Calculated properties

CH3CH2OH adsorbed on W(110); detailed balance with unit sticking on r²SCAN+rVV10//rev-vdW-DF2 (remark: the same calculation in rev-vdW-DF2 missed its lab check on binding energies); log10 of the desorption rate constant in s⁻¹ (200 °C) 4.9; log10 of the desorption rate constant in s⁻¹ (300 °C) 6.8; log10 of the desorption rate constant in s⁻¹ (400 °C) 8.1
cyclo[CH2CH2CH2CH2CH2CH2CH2CH2] adsorbed on Ir(111); detailed balance with unit sticking on r²SCAN+rVV10//rev-vdW-DF2 (remark: the same calculation in rev-vdW-DF2 missed its lab check on binding energies); log10 of the desorption rate constant in s⁻¹ (200 °C) 5.2; log10 of the desorption rate constant in s⁻¹ (300 °C) 7.2; log10 of the desorption rate constant in s⁻¹ (400 °C) 8.6
CH3F/Mo(110); detailed balance with unit sticking on rev-vdW-DF2 (remark: this method missed its lab check on binding energies); log10 of the desorption rate constant in s⁻¹ (200 °C) 11.6; log10 of the desorption rate constant in s⁻¹ (300 °C) 12.1; log10 of the desorption rate constant in s⁻¹ (400 °C) 12.3
Zn(C2H5)F/Rh(111); detailed balance with unit sticking on RPBE//rev-vdW-DF2 (remark: the same calculation in rev-vdW-DF2 missed its lab check on binding energies; some starts fell apart, so it may be short-lived); log10 of the desorption rate constant in s⁻¹ (200 °C) 13.1; log10 of the desorption rate constant in s⁻¹ (300 °C) 13.5; log10 of the desorption rate constant in s⁻¹ (400 °C) 13.8
CH4 adsorbed on the Co/Si-terminated CoSi2(110) surface; detailed balance with unit sticking on rev-vdW-DF2 (remark: this method missed its lab check on binding energies); log10 of the desorption rate constant in s⁻¹ (200 °C) 11.2; log10 of the desorption rate constant in s⁻¹ (300 °C) 11.3; log10 of the desorption rate constant in s⁻¹ (400 °C) 11.3
Ti(C6H6)2 adsorbed on the silicon-terminated (021) face of the C49 polymorph of TiSi2 (a axis shortest, b axis longest); detailed balance with unit sticking on r²SCAN+rVV10//rev-vdW-DF2 (remark: the same calculation in rev-vdW-DF2 missed its lab check on binding energies); log10 of the desorption rate constant in s⁻¹ (200 °C) 7.4; log10 of the desorption rate constant in s⁻¹ (300 °C) 9.0; log10 of the desorption rate constant in s⁻¹ (400 °C) 10.1
CH3CCH/Ni(111); detailed balance with unit sticking on r²SCAN+rVV10//rev-vdW-DF2 (remark: the same calculation in rev-vdW-DF2 missed its lab check on binding energies); log10 of the desorption rate constant in s⁻¹ (200 °C) -12.8; log10 of the desorption rate constant in s⁻¹ (300 °C) -7.6; log10 of the desorption rate constant in s⁻¹ (400 °C) -3.9
MoF6 adsorbed on Si-terminated tetragonal MoSi2(112); detailed balance with unit sticking on optB88-vdW//rev-vdW-DF2 (remark: the same calculation in rev-vdW-DF2 missed its lab check on binding energies); log10 of the desorption rate constant in s⁻¹ (200 °C) -13.1; log10 of the desorption rate constant in s⁻¹ (300 °C) -8.3; log10 of the desorption rate constant in s⁻¹ (400 °C) -4.9
CH3C(CH3)NC(CH3)O/Cu(111); detailed balance with unit sticking on r²SCAN+rVV10//rev-vdW-DF2 (remark: the same calculation in rev-vdW-DF2 missed its lab check on binding energies); log10 of the desorption rate constant in s⁻¹ (200 °C) 6.4; log10 of the desorption rate constant in s⁻¹ (300 °C) 8.7; log10 of the desorption rate constant in s⁻¹ (400 °C) 10.3
Ru(EtCp)2 adsorbed on Ru(0001); detailed balance with unit sticking on r²SCAN+rVV10//rev-vdW-DF2 (remark: the same calculation in rev-vdW-DF2 missed its lab check on binding energies); log10 of the desorption rate constant in s⁻¹ (200 °C) -1.9; log10 of the desorption rate constant in s⁻¹ (300 °C) 1.5; log10 of the desorption rate constant in s⁻¹ (400 °C) 3.8
CH3NC(CH3)NCH2 adsorbed on the Al/Sc-terminated Al3Sc(111) surface; detailed balance with unit sticking on rev-vdW-DF2 (remark: this method missed its lab check on binding energies); log10 of the desorption rate constant in s⁻¹ (200 °C) -13.4; log10 of the desorption rate constant in s⁻¹ (300 °C) -7.8; log10 of the desorption rate constant in s⁻¹ (400 °C) -3.9
C2H2 adsorbed on Ni-terminated δ-Ni2Si(100) (axes b < a < c); detailed balance with unit sticking on RPBE//rev-vdW-DF2 (remark: the same calculation in rev-vdW-DF2 missed its lab check on binding energies); log10 of the desorption rate constant in s⁻¹ (200 °C) 2.6; log10 of the desorption rate constant in s⁻¹ (300 °C) 5.2; log10 of the desorption rate constant in s⁻¹ (400 °C) 6.9
MoOBr4/Mo3Si(110) (Si-terminated); detailed balance with unit sticking on rev-vdW-DF2 (remark: this method missed its lab check on binding energies); log10 of the desorption rate constant in s⁻¹ (200 °C) -21.6; log10 of the desorption rate constant in s⁻¹ (300 °C) -14.7; log10 of the desorption rate constant in s⁻¹ (400 °C) -9.9
cyclo[C(CH3)(SiCl3)CHCHCHCH] adsorbed on Si-terminated PtSi(011) (axes b < a < c); detailed balance with unit sticking on rev-vdW-DF2 (remark: this method missed its lab check on binding energies); log10 of the desorption rate constant in s⁻¹ (200 °C) 0.5; log10 of the desorption rate constant in s⁻¹ (300 °C) 3.8; log10 of the desorption rate constant in s⁻¹ (400 °C) 6.1
adsorbed HI on the silicon-terminated (210) surface of HfSi (indexed with b < c < a); detailed balance with unit sticking on RPBE//rev-vdW-DF2 (remark: the same calculation in rev-vdW-DF2 missed its lab check on binding energies); log10 of the desorption rate constant in s⁻¹ (200 °C) 12.5; log10 of the desorption rate constant in s⁻¹ (300 °C) 12.9; log10 of the desorption rate constant in s⁻¹ (400 °C) 13.1
TiF3 adsorbed on Al-terminated γ-TiAl(110); detailed balance with unit sticking on RPBE//rev-vdW-DF2 (remark: the same calculation in rev-vdW-DF2 missed its lab check on binding energies; may include the slab's own magnetism); log10 of the desorption rate constant in s⁻¹ (200 °C) -0.5; log10 of the desorption rate constant in s⁻¹ (300 °C) 2.7; log10 of the desorption rate constant in s⁻¹ (400 °C) 5.0